formula	space group	theory	computed band gap [eV]
Pb4TeS3	Pm-3m	DFT-r2SCAN	0.4